According to DFT (r2SCAN), BAs (space group F-43m) (in shear on (111) along [11-2], other stresses relaxed) has a min. phonon freq. (35% shear strain, small-supercell q-points, excl. Γ acoustic modes, imaginary if < 0) of 3.93 THz.